| Crystal | Space group | System | Functional | Remark | Result |
|---|---|---|---|---|---|
| CaO₄Cl₂ | - | neutral Cl vacancy in a sheet, 28-atom supercell | optB88-vdW | doubtful | E_vac − E_VBM 4.35 eV |
| CoAlSi | F-43m | Ga substituting for Co, 1 in 8 | r²SCAN | - | substitution energy 0.69 eV |
| lanthanum palladium tin germanide (La₃PdSn₃Ge₂) | P31m | neutral Sn vacancy, pure-element reservoirs, 27-atom supercell | PET-OMAD-S (machine-learned potential) | - | defect formation energy 0.66 eV |
| Y2OBr2 | - | sheet | r²SCAN | - | electron affinity χ 4.15 eV |
| Ag₂HgGeS₄ | I4̄ | - | rSCAN | - | theoretical electronic band gap 0.84 eV |
| tantalum aluminum silicide (Ta₄AlSi) | I422 | (1 0 0)-oriented surface, t_film = 6.2 Å | SOGGA | doubtful: it includes the strain energy of another functional's geometry | γ_surf 3.32 J m-2 |
| MgLaPd₂ intermetallic | R3̄m | neutral La vacancy, 64-atom supercell | r²SCAN | - | mean radial shift ⟨Δr⟩ of the defect's first neighbours (negative if inward) -0.008 angstrom; largest displacement of a host atom 0.206 angstrom |
| barium magnesium bismuth fluoride (BaMgBiF) | P4/nmm | Fe substituting for Mg, 1 out of 8 | r²SCAN | - | a-axis length 4.657 angstrom; cell parameter along the c axis 9.840 angstrom; average bond length at the dopant site (8 nearest neighbors) 3.064 angstrom; per-atom volume change ΔV/V_0 -0.909 % |
| Cs₃GeF₇ | P4/mbm | neutral Cs vacancy (10-fold site), 44-atom supercell | HSE | - | theoretical largest energy gap near the Fermi level 6.913 eV; theoretical highest occupied to lowest unoccupied eigenvalue gap 0.022 eV; net spin magnetic moment per cell 1 μ_B; largest local magnetic moment (spin contribution) 0.381 μ_B |
| rubidium chromium hydride (Rb₃CrH₆) | Fm3̄m | (1 1 0)-oriented surface, t_film = 12.3 Å | r²SCAN+rVV10 | - | electron affinity χ 1.26 eV |
| Al₇P₃As₄ | Cm | Sb substituting for P (site 3 of 3), dopant: Sb, 16.7% | HSE | - | theoretical largest energy gap near the Fermi level 1.929 eV; theoretical highest occupied to lowest unoccupied eigenvalue gap 1.929 eV |
| MgAu3Cu | C2/c | Sn substituting for Mg, 1 in 6 | r²SCAN+rVV10 | doubtful: it includes the strain energy of another functional's geometry | substitution energy 1.23 eV |
| chromium nickel boride (Cr₂NiB₂) | P4/mbm | neutral B on the Ni site, pure-element reservoirs, 40-atom supercell | GGA-PBEsol | - | defect formation energy 0.95 eV |
| Ba2Au5Ag5 | Pmmm | Ca substituting for Ba (next to 12 Ag and 6 Au), 1 in 4 | GGA-PBEsol | - | DOS within ~0.4 eV of E_F 0.374 states/eV per atom |
| Ta₃NbW₄ intermetallic | Pmmm | Sc substituting for Ta (site 1 of 2), dopant: Sc, 8.33% | rev-vdW-DF2 | - | DOS within ~0.4 eV of E_F 0.814 states/eV per atom |
| VNi | P4/mmm | - | optB86b-vdW | - | DOS within ~0.2 eV of E_F 0.924 states/eV per atom; mean Fermi speed 3.649 10⁵ m/s |
| GaSeS | P1 | - | r²SCAN | - | bulk modulus 26 GPa |
| niobium iridium palladium silicide (Nb₂IrPdSi₂) | Pmc2₁ | (0 1 0)-oriented surface, t_film = 22.0 Å | LDA | doubtful: it includes the strain energy of another functional's geometry | γ_surf 3.22 J m-2 |
| B2 PdCu | Pm-3m | W substituting for Cu, 1 in 16 | OFR2 | - | DOS within ~0.4 eV of E_F 0.456 states/eV per atom |
| Fe₂Co₃Pd₃ intermetallic | P4̄m2 | neutral Fe on the Pd site (next to 4 Co, 4 Fe and 4 Pd), 32-atom supercell | r²SCAN | - | DOS within ~0.4 eV of E_F 0.653 states/eV per atom; spin polarization ratio near the Fermi energy -61.22 %; net spin magnetic moment per cell 53.41 μ_B; largest local magnetic moment (spin contribution) 3.293 μ_B |
| calcium nickel aluminum silicide (Ca₂Ni₃AlSi₄) | P4̄m2 | neutral Si vacancy (site 3 of 3), 30-atom supercell | HSE | - | DOS within ~0.4 eV of E_F 0.353 states/eV per atom |
| Ag6Cu | R-3m | (11-20) surface, 4.3 Å film | HISS | doubtful: it includes the strain energy of another functional's geometry | γ_surf 0.99 J m-2 |
| ScTi₅Co₆ intermetallic | Immm | (0 0 1)-oriented surface, t_film = 6.3 Å | GGA-PBEsol | - | largest local magnetic moment (spin contribution) 0.000 μ_B |
| Co3PtAl4 | P4/mmm | Zn substituting for Al, 1 in 16 | r²SCAN+SOC | doubtful: it includes the strain energy of another functional's geometry | substitution energy 0.98 eV |